crystal & symmetry & case & functional & remark & result \\
\hline
NiCuO4 & Imma & - & PBE & - & computed VBM–CBM gap 0.00 eV \\
Na3As-type rubidium arsenide(0001) surface & #194 & slab thickness = 10.9 Å & PBE & - & surface formation energy 0.17 J/m2 \\
PtTaHfSe6 & #8 & free-standing 2D crystal, 1-layer slab & r²SCAN+rVV10 & doubtful & electronic density of states near the Fermi level (within about 0.2 eV) 0.413 states/eV per atom \\
NbTa2C3(100) surface & #12 & slab thickness = 13.3 Å & PW91 & - & work function Φ 3.40 eV \\